At the r²SCAN+rVV10 level, an isolated W adatom on Ru(0001) whose top layer contains Au at a fraction of 1/4 (remark: the slab's magnetism may be an artefact; the added element's arrangement is assumed) shows a shortest adatom–Ru bond length at the global-minimum site of 2.33 Å, a height above the topmost atom of the clean surface at the most stable adsorption site of 1.36 Å, a Bader charge q in the most favorable site of 0.59 e and an abs(ms) of the adatom from Hirshfeld partitioning, lowest-energy adsorption site of 0.00 Bohr magnetons.
According to ωB97M-V//ωB97X-D3(BJ), the metathesis reaction SiHCl3 + Ga(CH3)3 → SiHCl2CH3 + Ga(CH3)2Cl in the gas phase (remark: not checked against measurements) has an activation enthalpy at 298 K relative to the separated reactants on the singlet surface of 89.5 kJ mol⁻¹.
According to TASK, a regular In atom (as a self-trapping site) near the interface of amorphous HfO2 on amorphous In3GaZn2O8 (interface 1, depth 3.1 Å into a-In3GaZn2O8, 5 oxygen neighbors) (remark: one site in one model; shallow levels aren't counted) has a thermodynamically stable charge state for all Fermi levels in the gap of amorphous In3GaZn2O8 of 0.00 e.
At the binary-encounter-Bethe (BEB) theory on G0W0 levels//ωB97X-D3(BJ) level, gaseous HtBu-amd (name: N,N'-di-tert-butylacetamidine) (remark: not checked against measurements) shows an ionization rate constant Kiz for Maxwellian electrons at Te = 2 eV of 9.2e-16 m³/s, an ionization rate constant Kiz for Maxwellian electrons at Te = 3 eV of 6.9e-15 m³/s, an ionization rate constant Kiz for Maxwellian electrons at Te = 5 eV of 4.4e-14 m³/s and an ionization rate constant Kiz for Maxwellian electrons at Te = 10 eV of 2.3e-13 m³/s.
At the HSE06 on r²SCAN geometries level, a Zn atom (bonded to 4 O; 2.43 Å from the defect) at interstitial H (charge -1; as a hydroxyl; nearest metals Zn at 2.4 Å, Ga at 2.4 Å, In at 2.7 Å, Zn at 2.8 Å and Zn at 2.8 Å) in amorphous In-Ga-Zn oxide (In:Ga:Zn = 1:3:2) (remark: such values missed their lab check; a learned potential made the glass; metals trap two of the electrons, and in HSE06 such forms are almost never as stable as charge +1) shows a ⁶⁷Zn quadrupolar coupling constant C_Q of -29.9 MHz.
At the DFT-r2SCAN level, an O atom (bonded to 4 In at 2.13 to 2.23 Å) in amorphous indium gallium oxide with an atomic In:Ga ratio of 2:1 (quenched structure 7, no defects) (remark: such values missed their lab check; a learned potential made the glass) shows a ¹⁷O QCC (C_Q) of -2.47 MHz and a quadrupolar asymmetry parameter ηQ of 0.57.
At the rev-vdW-DF2 level, an ordered monolayer of the thiol C6H6S (R-SH → RS* + ½ H2, R = phenyl) on bare RuAl(110) (3.99 molecules per nm², 2 per cell) (remark: this kind of calculation missed its lab check; r2SCAN+rVV10's magnetism here may be an artefact; a ring has leant over, and binds through its carbons) shows a film thickness from the topmost atom of the uncoated substrate to the topmost atom of the monolayer, ignoring hydrogen of 4.4 Å.
According to r²SCAN ΔSCF on r²SCAN+rVV10 geometries, a C atom (in C13H17HfO; bonded to 3 C and Hf; one of 2 alike) of the adsorbed product of the step N-H* + Hf(MeCp)2Me(OMe) → N-Hf(MeCp)2(OMe)* + CH4 on β-Si3N4(0001) (6.0 NH2/nm², 6.0 NH/nm²) (at a coverage of 0.67/nm²) (remark: not checked against measurements; the product may have lower forms) has an initial-state part of the C 1s shift (relative to C bonded to 3 C and Hf in gaseous Hf(MeCp)2Me(OMe)) of -0.10 eV.
According to rev-vdW-DF2 on r²SCAN+rVV10 geometries, the reaction Zn-O + HBr → Zn-Br + H-O of one molecule with one Zn-O bond in amorphous-phase InGaZnO4 (d(Zn–O) = 1.97 Å, chosen as typical, attacked ZnO_4 site, leaving O coordinated by 1 Zn, 1 Ga and 2 In (104°, 106°, 112° to the bond)) (remark: the same calculation in r2SCAN+rVV10 missed its lab check on reaction energies; a learned potential made the glass; other bonds change too; the search is unsure in glasses with a metal; the molecule falls apart with no barrier; includes a lasting rearrangement of the glass) has a reaction energy ΔE referenced to the isolated molecule and the bare glass, negative if favorable of 1.25 eV.
According to LAK on r²SCAN geometries, an O atom (bonded to 4 Zn; 3.03 Å from the defect) at an O vacancy (charge 0; the missing O was bonded to 1 Ga and 3 Zn; nearest metals Zn at 1.5 Å, Zn at 1.6 Å, Zn at 1.6 Å, Ga at 2.6 Å and Zn at 3.2 Å) in amorphous Ga-Zn oxide (Ga:Zn = 1:5) (remark: such values missed their lab check; a learned potential made the glass) has a ¹⁷O QCC (C_Q) of -1.36 MHz.
At the ωB97X-D3(BJ) level, the metathesis reaction InH(CH3)2 + SiH4 → InH2(CH3) + SiH3CH3 in the gas phase shows a length of the first reactant's indium–carbon bond undergoing reaction of 2.15 Å, a MBO(In–C) for the reacting bond in the first reactant of 1.02, a Hirshfeld atomic charge on indium in reactant 1 of 0.55 e, a Si–H bond length (reacting bond, second reactant) of 1.48 Å, a Si-H Mayer BO (reacting bond, reactant 2) of 0.96 and a Hirshfeld charge of the silicon atom in the second reactant of 0.29 e.
According to HSE06 ΔSCF on r²SCAN+rVV10 geometries, a surface O atom (bonded to Si, and to Hf of the adsorbate; 0.3 Å below the adsorbate-free surface's top heavy atom) beside the adsorbed product of the step O-Hf(NEtMe)3* + AcOH → O-Hf(NEtMe)2(OAc)* + HNEtMe (earlier: Hf(NEtMe)4 binds at O-H and loses NEtMe as HNEtMe) on α-cristobalite SiO2(101) with 4.9 single silanols per nm² (coverage 0.61 per nm²) (remark: its lab check passed, but had no case like this; the product may have lower forms) has an O 1s binding energy (referenced to the vacuum level of the adsorbate-free surface, calibrated to one measured line) of 536.28 eV and an O 1s relative binding energy (substrate line set to zero) of -1.67 eV.